First-principles data

Calculations on the reaction Hf(MeCp)2Me2 → Hf(MeCp)2Me* + Me* (Hf(MeCp)2Me2 = dimethylbis(methylcyclopentadienyl)hafnium) on amorphous HfO2 surface with an OH density of 6.7 nm⁻² (supercell area of 1.19 nm²) with HSE06-D3(BJ)//r²SCAN+rVV10 (remark: r2SCAN+rVV10 missed its lab check on barriers; a lower path may exist; one patch of a glass that a learned potential made; other bonds change too) yield a transition-state energy (relative to the separated reactants) of -0.15 eV.
Calculations on the etch step (*O)3Si(CH3) + H2O(g) → (*O)3Si(OH) + CH4(g) (H2O replacing CH3) on a-SiO2 with a surface Si-CH3 concentration of 4.1 × 10¹⁴ cm⁻² (at the Si atom initially coordinated to three O at 1.62, 1.64 and 1.67 Å and one C at 1.85 Å, breaking the 1.85 Å bond, 1.45 nm² supercell) with rev-vdW-DF2//r²SCAN+rVV10 (remark: not checked against measurements; may include the release of crowding strain; one patch of a glass that a learned potential made; one site of one small amorphous model) yield a reaction energy (from the separated reactants to the separated products) of -1.13 eV, a reaction energy (from the separated reactants to the adsorbed products, before desorption) of -1.34 eV and a desorption energy of the gaseous product of 0.21 eV.
Calculations on the reaction HfCp(NMe2)3 → C11H22HfN3* + H* (by C-H scission; HfCp(NMe2)3 = (cyclopentadienyl)tris(dimethylamido)hafnium) at a full inhibitor layer of 1,2,4-triazole (bound by triazole → C2H3N3*; 2.7 per nm²), less one molecule per cell, on pristine W(110) (10 Pa gas pressure, 1.48 nm² cell) with transition-state theory on r²SCAN+rVV10 (remark: not checked against measurements; with estimated vibrations) yield a log10 of the net rate per site in s⁻¹, ignoring competing reactions (150 °C) of 4.1, a log10 of the net rate per site in s⁻¹, ignoring competing reactions (250 °C) of 4.1 and a log10 of the net rate per site in s⁻¹, ignoring competing reactions (350 °C) of 4.0.
With optB88-vdW//rev-vdW-DF2, we obtain for CH3C(CH)NCH(a) → CH2C(CH)NCH(a) + H(a) on the Si-terminated (111) face of CoSi2 (remark: not checked against measurements) a reaction energy (each species adsorbed separately) of 0.45 eV.
Calculations on the reaction Ru(EtCp)(dmpd)(g) + 6 HCHO(g) → Ru(s) + 7 C2H2(g) + 6 CO(g) + 9 H2(g) (dmpd: 2,4-dimethylpentadienyl) with RPBE//rev-vdW-DF2 (remark: this method missed its lab check, putting depositions too far uphill) yield an electronic reaction energy of 17.71 eV, a reaction free energy with each gas at 1 bar (200 °C) of 5.11 eV, a reaction free energy with each gas at 1 bar (300 °C) of 2.96 eV and a reaction free energy with each gas at 1 bar (400 °C) of 0.79 eV.
With LAK ΔSCF on r²SCAN geometries, we obtain for an O atom (neighbours Zn at 1.92 Å (which has 3 O), Zn at 2.00 Å (5 O), In at 2.08 Å (4 O); 3.13 Å from the defect) at interstitial H (charge -1; as H on metal; nearest metals Zn at 1.6 Å, In at 2.3 Å, In at 2.5 Å, Zn at 2.8 Å and In at 3.1 Å) in amorphous ternary oxide containing indium and zinc in a mole ratio of 1 to 2 (remark: not checked against measurements; a learned potential made the glass; the structure isn't a minimum in HSE06; usually not the lowest form at this charge; includes a lasting rearrangement of the glass; without the cell's charged background, about 0.2 eV higher per unit of positive charge) a core-level O 1s binding-energy shift (relative to its element's mean in the defect-free film) of 0.33 eV.
Calculations on a 4-layer stack of WSe2 in AbA CaC BcB CbC stacking (sites lettered from the bottom, anions in capitals) with DFT-LDA (remark: not checked against measurements) yield a lattice constant (fixed at the lone layer's) of 3.252 Å, an electrostatic potential step (vacuum above minus below) of 131.6 mV and an out-of-plane 2D polarization (positive upward) of 1.165 pC/m.
Calculations on a ruthenium substitutional on germanium in tetragonal germania (ground-state structure at each charge state q) with DD-r²SCAN (remark: not checked against measurements) yield a relaxation volume (charge -1, Fermi level at the valence band top) of 6.2 Å³ and a relaxation volume (charge -1, Fermi level at the conduction band bottom) of -2.1 Å³.
Calculations on the gas-phase dissociative electron attachment e⁻ + RuClBr → RuCl + Br⁻ with CCSD(T)//ωB97X-D3(BJ) (remark: not checked against measurements) yield a thermochemical threshold energy at 0 K of 0.23 eV.
With LAK on r²SCAN geometries, we obtain for an O atom (neighbours Ga at 1.94 Å (which has 3 O), Zn at 1.95 Å (4 O), In at 2.04 Å (5 O); 2.61 Å from the defect) at an O vacancy holding one H (charge -1; as H on metal; the missing O was bonded to 2 Ga and 1 Zn; nearest metals Ga at 1.4 Å, Ga at 1.4 Å, Zn at 1.9 Å, Ga at 3.8 Å and In at 3.8 Å) in a-InGaZnO4 (low density, 5.24 g/cc) (remark: such values missed their lab check; a learned potential made the glass; metals trap two of the electrons, and in HSE06 such forms are almost never as stable as charge +1) a quadrupole coupling C_Q of ¹⁷O of 4.88 MHz and a field-gradient asymmetry η of 0.56.
With optB88-vdW//rev-vdW-DF2, we obtain for SiHBr adsorbed on Si-terminated C54-TiSi2(111) (remark: the same calculation in rev-vdW-DF2 missed its lab check) a formation energy (against SiH4(g), HBr(g) and H2(g)) of -1.33 eV.
Calculations on the removal of one surface atom as SiBr(g) on initially bare Si(100), with buckled dimers (p(2×2)), after adsorbing 1.7 HBr per nm² (1.18 nm² cell) with r²SCAN+rVV10 (remark: not checked against measurements; an upper bound) yield a removal energy (at the easiest site found, with any ligands taken from the surface) of 6.24 eV.